{"compound": "SrMoS4", "space_group": "I41/amd", "system": "(001) in-plane biaxial strain of +4.5%, no out-of-plane cell relaxation", "method": "HSE06", "mean nearest-neighbour (NN) spacing [Å]": 2.325, "minimum first-shell coordination distance d_min of Mo [Å]": 2.177, "longest Mo–X distance (X = first-shell neighbor) [Å]": 2.177}
{"compound": "wurtzite CdS", "space_group": "P63mc", "system": "+3% shear strain between [0001] and [11-20]", "method": "HSE06", "mean nearest-neighbour (NN) spacing [Å]": 2.547, "minimum first-shell coordination distance d_min of Cd [Å]": 2.547, "longest Cd–X distance (X = first-shell neighbor) [Å]": 2.556}